With r²SCAN+U, we obtain for MnBPO4(OH)2 (P3221, no. 154) an in-plane (ab) hole effective mass of 44 m0 and a m_h* along c of 32 m0.
With HSE06, we obtain for C8H14Cl2N2O2Pd (P-1) a theoretical E_g (direct) of 4.10 eV and a theoretical E_gap with SO coupling of 4.06 eV.
With r2SCAN, we obtain for calcium nickel zinc arsenide (Ca2Ni3ZnAs4) (P-4m2, no. 115) an absorptive part of the interband relative permittivity at 0.5 eV of 65, an absorptive part of the interband relative permittivity at 0.75 eV of 45, an absorptive part of the interband relative permittivity at 1 eV of 28, an absorptive part of the interband relative permittivity at 1.25 eV of 15, an absorptive part of the interband relative permittivity at 1.5 eV of 11 and an absorptive part of the interband relative permittivity at 2 eV of 6.0.
With r2SCAN, we obtain for Mg2Au8In (Immm) an absorptive part of the interband relative permittivity at 3 eV of 6.0 and an absorptive part of the interband relative permittivity at 5 eV of 4.1.
Calculations on CaMgAgAu (F-43m) with r2SCAN yield a reflectivity (450 nm) of 79 %, a reflectivity (550 nm) of 84 %, a reflectivity (633 nm) of 87 % and a reflectivity (650 nm) of 87 %.
Calculations on InAl3As4 (P-43m) with r2SCAN yield an electron density-of-states effective mass of 0.90 m0, an effective density of states in the conduction band at 300 K of 2.1e+19 cm^-3, an energy distance from the lowest conduction band to the next of 0.04 eV, a m_h* of 0.56 m0, a m_h* (DOS) of 2.4 m0 and a N_v at 300 K of 9.1e+19 cm^-3.
With r2SCAN, we obtain for intermetallic Ba2MgZn2 (C2/c, no. 15) a cell volume per atom of 33 Å3/atom.
With r²SCAN+rVV10, we obtain for spinel Ho2MgSe4 a n(Ho 5d) per atom summed over filled states of 1.8, a n(Se 4p) per atom summed over filled states of 4.9 and an occupied Se 4p band center relative to the valence band maximum of -1.80 eV.
Calculations on silver platinum oxide (AgPtO2) (P2/m, no. 10) with r²SCAN with spin–orbit coupling yield a SOC-induced valence-band spin splitting of 0.00 meV, a linear spin-splitting coefficient for holes of 0.00 eV Å, a SOC-induced conduction-band spin splitting of 0.00 meV and a spin-splitting parameter α of the conduction band of 0.00 eV Å.
Calculations on Na2In2ZrS6 (C2/m) with r2SCAN yield an energy above the convex hull of 29 meV per atom, a cohesive energy of 4.03 eV atom⁻¹ and a mass density of 3.72 g/cm3.
With r2SCAN, we obtain for ZrFe6Ge4 (R-3m) a cell volume per atom of 14 Å3/atom.
With r2SCAN, we obtain for Bi2PdIrO8 (P2/m) a shortest Ir–O bond length of 1.89 Å, a shortest Pd–O bond length of 2.00 Å and a shortest Bi–O bond length of 2.17 Å.
With r2SCAN, we obtain for intermetallic Mg7Au2 (P-3m1, no. 164) an absorptive part of the interband relative permittivity at 0.5 eV of 107, an absorptive part of the interband relative permittivity at 0.75 eV of 77, an absorptive part of the interband relative permittivity at 1 eV of 50, an absorptive part of the interband relative permittivity at 1.25 eV of 36, an absorptive part of the interband relative permittivity at 1.5 eV of 25 and an absorptive part of the interband relative permittivity at 2 eV of 15.
Calculations on LaNi5P2 (Immm) with r2SCAN yield a V_zz at the La nucleus of 4.28 ×10²¹ V/m², an electric field gradient asymmetry η at the lanthanum nucleus of 0.22, an absolute value of the nuclear quadrupole coupling constant of lanthanum of 21.3 MHz, a highest La NQR frequency of 4.54 MHz, a V_zz at the P nucleus of -2.43 ×10²¹ V/m² and an electric field gradient asymmetry η at the phosphorus nucleus of 0.76.
Calculations on intermetallic Ti6SnBi2 (P-62m, no. 189) with r2SCAN yield a n(Bi 6s) per atom summed over filled states of 1.6, an occupied Bi 6s band center relative to the Fermi level of -12.14 eV, a n(Bi 6p) per atom summed over filled states of 3.8 and an occupied Bi 6p band center relative to the Fermi level of -3.85 eV.
Calculations on intermetallic MoFe4Ru (F-43m, no. 216) with r2SCAN yield a reflectivity (450 nm) of 60 %, a reflectivity (550 nm) of 61 %, a reflectivity (633 nm) of 65 % and a reflectivity (650 nm) of 65 %.